Crystal, Symmetry, Case, Functional, Result
Mg2OsH4, Cmcm, -, r2SCAN+rVV10, mass per unit volume 5.74 g cm⁻³; energy above the convex hull of competing phases 3 meV per atom; cohesive energy 3.43 eV per atom
ZnGaAsS, Pmn2_1, (010) facet, r2SCAN+rVV10, surface energy σ 0.62 J m⁻²